Calculations on ordered AlP$_{0.2}$Sb$_{0.8}$ (I$\bar{4}$) (under 4.5 GPa pressure) with DFT (PBEsol) yield a hole conductivity effective mass (directional harmonic mean) of 0.240 m_0.